Computed values

## rhombohedral Sr2Zr7O16 (R-3)
r2SCAN results
self-trapped hole (STH) binding energy: 0.61 eV
STH level depth: 1.77 eV